Crystal, Space group, Theory, Remark, Result
monolayer PtTe2 on Pb(111), -, r2SCAN+rVV10 with HSE06 band edges, "this method failed a lab check: a barrier's change between two contacts, against spectra", electron barrier 0.615 eV; hole barrier 0.0361 eV
P42/mnm ZnF2(101) on P21/c ZrO2(110), -, r2SCAN+rVV10, -, work of separation 1.50 J/m²; shortest distance across 1.88 Å; interface dipole 1.29 eV
Mn5FeCo2Ni4, P4/mmm, DFT-r2SCAN, -, shear modulus 81 GPa; Young's modulus 208 GPa
tetragonal BaMoO4 (101)/tetragonal GeO2 (100) interface, -, r2SCAN+rVV10 with HSE06 band edges, -, valence offset (film less substrate) 2.91 eV; conduction offset (film less substrate) 4.69 eV
fcc Th (110)/orthorhombic MgSiN2 (010) interface, -, r2SCAN+rVV10, this method failed a lab check: work of separation, work of separation 2.11 J/m²
NiZnAl2, P4_2/mnm, DFT-PBEsol, -, magnetic moment 0.00 μB/atom
Na3Zn2Al3S8, P-4, DFT-r2SCAN, -, shear modulus 17 GPa; Young's modulus 45 GPa
Pnma YF3(101) on P21/m Zn3Mo2O9(001), -, r2SCAN+rVV10 with HSE06 band edges, -, valence offset (film less substrate) -2.92 eV; conduction offset (film less substrate) 2.99 eV
interface between Gd and InGaAs2 (001), -, r2SCAN with HSE06 band edges, this method failed a lab check: a barrier's change between two contacts on one III–V crystal; this method failed a lab check: a barrier's change between two nitrides or other such compounds on Si or Ge; 4f levels left out, electron barrier -0.248 eV; hole barrier 0.767 eV
hexagonal TiB2 (10-11)/hexagonal Ti (0001) interface, -, r2SCAN+rVV10, -, work of separation 5.00 J/m²; shortest distance across 2.27 Å; contact potential -0.0543 eV
orthorhombic BaSiN2 (010)/orthorhombic MoO3 (100) interface, -, r2SCAN+rVV10, -, work of separation 1.02 J/m²; shortest distance across 2.71 Å; interface dipole -4.66 eV
trigonal CaSb2O6 (10-11) with a cubic NiAl (111) overlayer, -, r2SCAN+rVV10 with HSE06 band edges, this method failed a lab check: a barrier's change between two metals on one substrate, electron barrier 0.437 eV; hole barrier 4.37 eV
interface between IrGe and CdSe (0001), -, DFT-r2SCAN, -, interface energy 0.997 J/m²
antifluorite Na2O (111)/rhombohedral RbHoO2 (10-14) interface, -, r2SCAN+rVV10 with HSE06 band edges, 4f levels left out, valence offset (film less substrate) 0.178 eV; conduction offset (film less substrate) -1.29 eV
cubic CaS (100) with a CsCl-type PrCd (110) overlayer, -, r2SCAN+rVV10 with HSE06 band edges, this method failed a lab check: a barrier's change between two metals on one substrate; 4f levels left out, electron barrier 0.392 eV; hole barrier 3.00 eV
"Pm-3m RbCaF3(110) on P3121 B2O3(10-11), fit 4", -, r2SCAN+rVV10, -, work of separation 0.650 J/m²; shortest distance across 1.47 Å; interface dipole -1.07 eV